{"formula": "HCOOH(ads) → CHOH(ads) + O(ads) on the W(110) surface", "xc": "rev-vdW-DF2", "O-C distance in the transition state (breaking bond) [Å]": 1.92, "magnitude of the transition state's imaginary frequency (rigid slab) [cm-1]": 286, "net Bader charge on the adsorbate in the transition state [e]": -1.16, "zero-point correction to the forward barrier [eV]": -0.05}
{"formula": "amorphous SiO2 with 4.1 OH per 100 Å² of surface", "case": "(1-ethyl-1,4-cyclohexadiene)(ethylbenzene)ruthenium adsorbed on a full inhibitor layer of butylphosphonic acid (bound by BuPO3H2 + OH* → PC4H10O3* + H2O; 3.4 per nm²), less one molecule per cell,, surface cell area 1.45 nm²", "xc": "r²SCAN+rVV10", "remark": "not checked against measurements; one patch of a glass that a learned potential made; the slab has a lower form", "molecular adsorption energy (negative if bound) [eV]": -0.94}
{"formula": "gaseous WSF", "case": "name: fluorosulfidotungsten", "xc": "B2GP-PLYP-D3(BJ)//ωB97X-D3(BJ)", "remark": "not checked against measurements; spin-contaminated", "vertical ionization energy [eV]": 9.28, "adiabatic ionization energy [eV]": 8.39}
{"formula": "Re at the Σ3 (111)[1-10] symmetric tilt grain boundary in bcc Mo", "case": "one solute atom per 0.69 nm²", "xc": "DFT (PBEsol)", "remark": "the same calculation in r2SCAN missed its lab check", "segregation energy from a substitutional site in bulk Mo (negative if bound) (most stable site) [eV]": -0.46}